## clean Mo(110), surface Mo atom (bonded to 10 Mo, and to Mo of the adsorbate; level with the adsorbate-free surface's top heavy atom) beside reacted MoF6 (split into F4Mo (on Mo) and 2 × F (on Mo)), 0.89 nm⁻² coverage
RPBE ΔSCF on r2SCAN+rVV10 geometries results
remark: its lab check passed, but had no case like this; other products may be lower
BE(Mo 3d5/2) relative to the Fermi edge with single-line experimental calibration: 227.58 eV
Mo 3d5/2 relative binding energy (substrate line set to zero): -0.32 eV